Calculated properties

Task: estimate the rev-vdW-DF2 result for incoming H atom adsorbed on Mo(110) with 5.3 C per nm² already on the surface (periodic surface cell of 1.12 square nanometres) (remark: the surface itself rearranges; the layer rearranges into a lower form than its reference).
Answer: shortest bond from adsorbate H to surface Mo 1.92 Å